Within HSE06, monoclinic NaBiGeS3 (space group P21/m) is found to have a calculated 1L band gap of 2.06 eV.

The (100) facet of monoclinic Nb3MoO8 (space group Cm) (half a plane of O termination above O and Nb) was studied in r2SCAN, where its work function equals 5.66 eV.

Within r²SCAN+U, a random solid solution of Sr3V0.5Ti1.5O7 (space group I4/mmm) is found to have an atomic volume of 12.9 Å3/atom.

V vacancy in V2O5 (space group Pnma) (site 4c at 0.37 0.25 0.02, in equilibrium with the phases into which the crystal would decompose) was studied in r²SCAN+rVV10 with HSE06 band edges (remark: further charges may be stable), where its formation energy for EF in the middle of the band gap equals 4.86 eV.

A Ba vacancy in tetragonal BaSrAg2Te2F2 (space group P4mm) (at the defect's most favorable μ limit) was studied in r²SCAN with HSE06 band edges (remark: further charges may be stable), where its formation energy in the -2 charge state with the Fermi level at the valence band maximum equals 2.14 eV.

Within r2SCAN, the (100) facet of cubic CeSn3 (space group Pm-3m) (half a plane of CeSn termination above 2 Sn) is found to have a γ_surf of 0.91 J/m^2.

Within r²SCAN with HSE06 band edges, Eu incorporated on the Ca sublattice in monoclinic Ca(SCN)2 (space group C2/c) is found to have an unpaired-electron count n_unp at a net charge of +1 of 6 and an unpaired-electron count n_unp at a net charge of 0 of 7.

The (011) facet of orthorhombic Mg5ZrPd6 (space group Immm) (half a plane of Mg termination above Pd, Mg, Pd, Mg, Pd and Zr) was studied in r2SCAN, where its perpendicular relaxation of the outermost magnesium atoms away from the slab's central plane equals -0.05 Å.

Al incorporated on the Be sublattice in hexagonal RbZnBe3F9 (space group P-6c2) was studied in r²SCAN with HSE06 band edges, where its zero-phonon line energy E_ZPL for capture of a hole by the defect with charge -1 equals 6.08 eV, its lattice relaxation energy for hole capture by the -1 charge state equals 2.31 eV, its peak photon energy emitted if hole capture by the -1 charge state is radiative equals 3.77 eV and its PL band width W(300 K) for hole capture by the -1 state equals 0.94 eV.

Within r²SCAN with HSE06 band edges, CuAlTeSe (space group Cc) is found to have a p-type limit of EF − EV of -0.12 eV and an n-type doping limit below the CBM of 1.21 eV.

Within r2SCAN, the (10-11) facet of rhombohedral MoB3 (space group R-3m) (2 B termination above Mo, 2 B and Mo) is found to have a γ_surf of 2.77 J/m^2.

monoclinic Bi2O2Se (space group C2/c) was studied in r²SCAN+rVV10, where its minimum bismuth–oxygen bond distance d_min equals 2.19 Å and its minimum bismuth–selenium bond distance d_min equals 2.93 Å.

The H interstitial in monoclinic Sr4AlNbO8 (space group P21/c) was studied in r²SCAN with HSE06 band edges, where its ε(+/-) − Ev equals 3.75 eV and its Ec − ε(+/-) equals 0.86 eV.

Within r2SCAN, the (0001) facet of trigonal Ta10Ga6C (space group P-31m) (2 Ta termination above Ta3Ga3) is found to have a work function of 3.33 eV.

An O antisite on the F site in orthorhombic PtOF2 (space group Pca21) (4a site at (0.16, 0.73, 0.17)) was studied in r²SCAN+rVV10 with HSE06 band edges (remark: further charges may be stable), where its ε(0/-) − Ev equals 1.93 eV and its Ec − ε(0/-) equals 0.49 eV.

The (001) surface of alpha-VO(TeO3) (space group P21/c) (ending in O over OTe) was studied in r²SCAN+U, where its perpendicular relaxation of the outermost oxygen atoms away from the slab's central plane equals -0.03 Å.